{"formula": "perovskite potassium nickel trifluoride", "case": "element: Ni", "expt.": "band gap = 6.2 eV (cubic perovskite, approximate value)", "xc": "r2SCAN+U (U by linear response)", "r2SCAN+U band gap (on-site term only, from r2SCAN linear response) [eV]": 7.15}
{"formula": "LiFePO4", "sg": "Cmcm", "case": "element: Fe", "xc": "r2SCAN+U (U by linear response)", "r2SCAN+U band gap (on-site term only, from r2SCAN linear response) [eV]": 5.43}
{"formula": "cobalt trifluoride", "sg": "C2/c", "case": "element: Co", "xc": "r2SCAN+U (U by linear response)", "r2SCAN+U band gap (on-site term only, from r2SCAN linear response) [eV]": 3.62}
{"formula": "NaFe2VS4", "sg": "Cm", "case": "element: Fe", "xc": "r2SCAN+U (U by linear response)", "r2SCAN+U band gap (on-site term only, from r2SCAN linear response) [eV]": 2.30}